When FeAu$_{5}$ in Cmmm, #65 is calculated with HSE06 (remark: without LO-TO splitting), the highest phonon wavenumber at q = 0 (without LO–TO splitting) is 163 cm-1.